Computed values

formula, theory, shortest bond from adsorbate Mo to surface Mo [Å], shortest bond from adsorbate H to surface Mo [Å], Mo-H bond length within the adsorbate [Å]
MoH adsorbed on Mo(110), rev-vdW-DF2, 2.38, 1.96, 1.96